Simulation summary

1. aqueous species ZrCl₃(OH)₂(H₂O)⁻, six-coordinate octahedral, total spin 0: B3LYP-D4/C-PCM with no outer waters minimum bond length r_min(Zr–Cl) 2.530 Å, longest Zr–Cl bond 2.577 Å, shortest bond distance r(Zr–OH) 1.965 Å, longest Zr–O(hydroxo) distance 1.987 Å, bond length R(Zr–OH₂) 2.359 Å